gaseous 1-isopropylcyclopentadiene (iPrCpH), C atom (bonded to 3 H and C; one of 2 alike), isolated molecule by RPBE ΔSCF on r²SCAN+rVV10 geometries -> core-level C 1s binding energy (from the vacuum level, calibrated to one measured line) 290.29 eV, core-level C 1s binding-energy shift (relative to C bonded to 4 H in gaseous CH4) -0.55 eV